First-principles data

| Crystal | Symmetry | System | Method | avg. distance from Y to its 6 NNs [Å] |
|---|---|---|---|---|
| La$_2$Y$_2$GePTe$_2$ | Cmmm, no. 65 | 3 + 3 superlattice | r2SCAN meta-GGA | 3.042 |